First-principles data

O-site N dopant in low-density a-InGaZnO4 (5.53 g/cc), charge -1, as a nitride ion, with N bonded to Ga at 1.95 Å, Zn at 1.95 Å, Zn at 1.96 Å, In at 2.14 Å by r²SCAN (remark: a learned potential made the glass) => highest local vibrational mode frequency of the defect (harmonic, frozen host) 671 1/cm, Bader charge of that N -1.53 e